When HfPdGa2 (P4/mmm) is calculated with PBEsol, the elastic constant C13 is 104.4 GPa, the elastic constant C33 is 198.6 GPa, the elastic constant C44 is 75.34 GPa, the Drude plasma energy (mean over directions) is 5.759 eV, the Drude plasma energy (in the basal plane) is 6.008 eV and the Drude plasma energy (along c) is 5.224 eV.
We ran PBEsol on KYPo2 (P63/mmc, no. 194) and found that its elastic constant C13 is 16.19 GPa, its elastic constant C33 is 43.44 GPa, its elastic constant C44 is 16.30 GPa, its Poisson's ratio (Hill average) is 0.256, its longitudinal speed of sound in a polycrystal is 2.770 km/s and its transverse speed of sound in a polycrystal is 1.585 km/s.
We ran PBEsol on Cd2AsBr (I-42d, no. 122) and found that its elastic constant C13 is 31.08 GPa, its elastic constant C33 is 51.34 GPa, its elastic constant C44 is 13.47 GPa and its Poisson's ratio (Hill average) is 0.376.
When Zr2CO (P4/mmm) is calculated with PBEsol, the elastic constant C13 is 88.28 GPa, the elastic constant C33 is 545.0 GPa, the elastic constant C44 is 106.2 GPa, the Poisson's ratio (Hill average) is 0.254, the longitudinal speed of sound in a polycrystal is 7.692 km/s and the transverse speed of sound in a polycrystal is 4.420 km/s.
We ran HSE06 on Ti2Pt (I4/mmm) and found that its elastic constant C13 is 147.3 GPa, its elastic constant C33 is 215.6 GPa, its elastic constant C44 is 106.7 GPa, its Poisson's ratio (Hill average) is 0.310, its longitudinal speed of sound in a polycrystal is 5.282 km/s and its transverse speed of sound in a polycrystal is 2.770 km/s.
We ran PBEsol on D022 TaPt3 (I4/mmm) and found that its elastic constant C13 is 233.6 GPa, its elastic constant C33 is 420.5 GPa, its elastic constant C44 is 157.7 GPa, its Drude plasma energy (mean over directions) is 4.570 eV, its Drude plasma energy (in the basal plane) is 4.277 eV and its Drude plasma energy (along c) is 5.106 eV.
We ran PBEsol on Li2BaSe2 (I4/mmm, no. 139) and found that its elastic constant C13 is 24.66 GPa, its elastic constant C33 is 70.82 GPa, its elastic constant C44 is 21.69 GPa, its Poisson's ratio (Hill average) is 0.248, its longitudinal speed of sound in a polycrystal is 4.021 km/s and its transverse speed of sound in a polycrystal is 2.327 km/s.
When RhCuGa2 (I-4m2, no. 119) is calculated with HSE06, the elastic constant C13 is 94.88 GPa, the elastic constant C33 is 237.9 GPa, the elastic constant C44 is 65.02 GPa and the Poisson's ratio (Hill average) is 0.348.